Computed values

Within ωB97M-V//ωB97X-D3(BJ), the gas-phase dissociative ionization e⁻ + GeCl3(OAc) → GeCl2(OAc) + Cl⁺ + 2 e⁻ (remark: not checked against measurements) is found to have a minimum energy thermochemically required for the reaction at 0 K of 16.75 eV. Rh (Fm-3m) (under a constant hydrostatic tension of 2 GPa) was studied in PBEsol, where its lattice parameter a equals 3.789 Å. Experiment gives Rh (fcc, Fm-3m) at ambient pressure a = 3.804 Å. Within PBEsol ΔSCF on r2SCAN+rVV10 geometries, a surface Al atom (bonded to 5 O; 1.4 Å below the adsorbate-free surface's top heavy atom) beside intact adsorbed BCl3 on hydroxylated α-Al$_{2}$O$_{3}$(0001) termination with 15.3 μ-OH/nm² (adsorbed at an areal density of 0.73/nm²) (remark: its lab check passed, but had no case like this; its calibration, in a metal, may not carry over; a bond of the surface opens) is found to have an Al 2p3/2 core-level binding energy (CLBE, from the surface's pre-adsorption vacuum level, aligned to one measured peak) of 77.76 eV. Within r2SCAN-D4//ωB97X-D3(BJ), gaseous ZrCp(NMe2)3 (name: (cyclopentadienyl)tris(dimethylamido)zirconium) (remark: not checked against measurements; the ion is at best metastable) is found to have an adiabatic electron affinity of -0.12 eV and a vertical detachment energy of the anion of 0.40 eV.